Calculated properties

GGA-PBEsol run on CuAuSn8 (C222) finished: ΔHf = -0.07 eV atom⁻¹
GGA-PBEsol run on SrCrS2 (#129) finished: ΔHf = -1.23 eV atom⁻¹
rev-vdW-DF2 run on AuAlSe2 (#166) finished: ΔHf = -0.49 eV atom⁻¹
HSE run on BaMgAl3 (#119) finished: ΔHf = -0.24 eV atom⁻¹
WC run on Zr6RuGa2 (#189) (remark: doubtful: it includes the strain energy of another functional's geometry) finished: ΔHf = -0.45 eV atom⁻¹
r²SCAN run on Nb4Co5Ni3 (Pm) finished: ΔHf = -0.06 eV atom⁻¹
GGA-PBEsol run on Mn3Co4Pt3 (#156) (remark: doubtful: the run may have ended in a false, metastable or unconverged electronic or spin state) finished: ΔHf = 0.03 eV atom⁻¹
LAK run on Pb4SbAsBr2 (#119) (remark: doubtful: it includes the strain energy of another functional's geometry) finished: ΔHf = -0.52 eV atom⁻¹
DFT-LDA run on Sc2Pd6B (Fm-3m) (remark: doubtful: it includes the strain energy of another functional's geometry) finished: ΔHf = -0.81 eV atom⁻¹
HSE run on U3Si2C2 (I4/mmm) (remark: doubtful: it relaxed to a cell whose proportions differ from the given one's by over 8%) finished: ΔHf = -0.54 eV atom⁻¹
r²SCAN+rVV10 run on Hf4NbS8Te2 (#156) finished: ΔHf = -1.57 eV atom⁻¹
HSE run on MnCo7 (#229) finished: ΔHf = -0.26 eV atom⁻¹